{"compound": "Hf5TiC6", "space_group": "P4/mmm", "method": "vdW-DF2", "average DOS within approximately ±0.4 eV of the Fermi level [states/eV per atom]": 0.151}
{"compound": "Y2IrNi", "space_group": "P4/mmm", "method": "PBEsol", "average DOS within approximately ±0.4 eV of the Fermi level [states/eV per atom]": 0.541}